First-principles data

compound & space group & system & functional & remark & energy relative to the most stable terrace site [eV] \\
\hline
Ru & P6$_3$/mmc & I adatom on the (0001) surface, I in a mid-terrace hcp site, bound to 3 terrace Ru atoms, one I per 8.1 Å of step, close-packed A step (square microfacet), unreconstructed vicinal (01-19) surface, alternating A and B steps, mean terrace width 10.5 Å & GGA-PBEsol & not checked against measurements & 0.06 \\
Cu & Fm-3m & adsorbed atomic I on the (100) surface, unreconstructed, with the step along [011], on the vicinal (9 -1 1) surface with terraces 11.4 Å wide, one I per 7.6 Å of step, with I at the step, bonded to 2 Cu of the step's edge and 2 Cu of the terrace & RPBE on rescaled PBEsol geometries & not checked against measurements & -0.06 \\